Computed values

crystal	symmetry	system	method	remark	result
MgCdZn2Se4	I-42m	-	Boltzmann equation in r²SCAN	-	ratio of κL in the most conductive direction to that in the least conductive at room temperature (Boltzmann transport, r²SCAN) 1.09; worst-direction phonon thermal conductivity kph at room temperature (Boltzmann transport, r2SCAN) 6.98 W/m·K; mean relative phonon linewidth at room temperature (r2SCAN) 1.0 %; average lattice thermal conductivity at room temperature from the Boltzmann transport equation with r2SCAN 7.41 W/m·K
MgZr3C2	P6_3/mmc	-	DFT (r2SCAN)	-	shear elastic modulus 44 GPa; elastic modulus (E) 117 GPa
ordered Mg0.75Hg0.25Se	I-42m	-	r²SCAN+rVV10	-	magnetic moment per atom 0.00 μB/atom
MgMn2Ga2O8	Imm2	-	r²SCAN+U	-	volume 10.8 Å3/atom
BaInO3	Pm-3m	-	Meep, on r²SCAN	-	WGP ER (λ = 248 nm) 2.6 dB; WGP transmittance at 248 nm 86 %
Sc3Al	P6_3/mmc	-	DFT (r2SCAN)	-	bulk modulus B0 69 GPa
Ba2Nb2TeO10	Pbca	-	r²SCANh	without LO-TO splitting	highest optical phonon frequency at Γ 900 cm⁻¹
Zr2Fe3Ni4	C2/m	-	r²SCAN+rVV10	-	formation energy from the elements -0.25 eV atom⁻¹
AuAsO4	C2/c	-	Boltzmann equation in r²SCAN	-	off-diagonal fraction κOD/κL at room temperature (BTE, r2SCAN) 2.90 %; ratio of κL in the most conductive direction to that in the least conductive at room temperature (Boltzmann transport, r²SCAN) 3.07; worst-direction phonon thermal conductivity kph at room temperature (Boltzmann transport, r2SCAN) 3.92 W/m·K; mean relative phonon linewidth at room temperature (r2SCAN) 1.6 %; r²SCAN-calculated mean κph at room temperature 8.42 W/m·K
Sr2VBr6	C2/m	temperature: 300, mass of: Br, mass: 35.5	Boltzmann equation in r²SCAN+U+rVV10, with Br's mass set to 35.5	without scattering by spins	r²SCAN+U Boltzmann transport lattice thermal conductivity κ_lat along c at room temperature with one element assigned a different mass 1.76 W/m·K
ThRu3C	Pm-3m	-	DFT (r2SCAN)	-	ρ 12.18 g/cm^3; E_compound − E_competing phases -37 meV/atom; atomisation energy per atom 6.79 eV atom⁻¹; DOS(EF) 0.38 per eV per atom
Ca2CdSe3	Cc	-	r²SCAN+rVV10	-	magnetic moment per atom 0.00 μB/atom
Sc5O7	C2/m	-	linear response in r²SCAN	-	electron-phonon coupling parameter λel-ph 0.288
ZrSn7O16	Immm	-	hybrid DFT (HSE06)	-	static relative permittivity 12.7
Hf6PtC4	Cmcm	-	Boltzmann equation in r²SCAN+rVV10	-	off-diagonal fraction κOD/κL at room temperature (BTE, r2SCAN) 1.09 %; mean fractional phonon linewidth at room temperature from r²SCAN Boltzmann transport calculations 0.37 %
Sm8Sb3O8	C2/m	(20-5) surface	DFT (r2SCAN)	-	surface energy σ 0.82 J m⁻²
CuMg2GaSe4 (211) surface	I-42m	-	DFT (r2SCAN)	-	surface energy σ 0.58 J m⁻²
Sb2S3 (antimony trisulfide)	Pnma	(101) slab	r²SCAN+rVV10	-	surface energy σ 0.29 J m⁻²
CuGa2AsSe2	I-4m2	(001) surface	r²SCAN+rVV10	may be polar	surface energy σ 1.30 J m⁻²
Li2Se2	P-1	-	DFT (r2SCAN)	-	ρ 3.38 g/cm^3; E_compound − E_competing phases 52 meV/atom; atomisation energy per atom 3.08 eV atom⁻¹
Ti9SnO20	C2/m	-	DFT (r2SCAN)	-	formation energy from the elements -3.17 eV atom⁻¹
ZnAl4As4Se	R3m	-	r²SCAN+rVV10	-	calculated VBM–CBM gap 1.77 eV
half-Heusler HfPdSn	-	-	Boltzmann equation in r²SCAN	-	off-diagonal fraction κOD/κL at room temperature (BTE, r2SCAN) 0.43 %; ratio of κL in the most conductive direction to that in the least conductive at room temperature (Boltzmann transport, r²SCAN) 1.00; worst-direction phonon thermal conductivity kph at room temperature (Boltzmann transport, r2SCAN) 15.42 W/m·K; mean fractional phonon linewidth at room temperature from r²SCAN Boltzmann transport calculations 0.58 %; average lattice thermal conductivity at room temperature from the Boltzmann transport equation with r2SCAN 15.42 W/m·K
MgCd2ZnS4	I-4	-	r²SCAN+rVV10	-	lattice thermal conductivity along the a axis at room temperature from the Boltzmann transport equation with r2SCAN 8.24 W/m·K; b-axis κl at room temperature obtained by solving the BTE with the r²SCAN functional 8.24 W/m·K; c-axis lattice thermal conductivity at room temperature from the Boltzmann transport equation with r2SCAN 7.70 W/m·K; mean free path above which phonons carry half of the heat at room temperature (Boltzmann transport, r²SCAN) 197.0 nm; directionally averaged lattice thermal conductivity κl at room temperature for a monoisotopic composition (Peierls–Boltzmann equation, r2SCAN) 8.26 W/m·K; τ_4ph⁻¹/τ_tot⁻¹ for heat-carrying modes (r2SCAN-BTE, T = 300 K) 16.8 %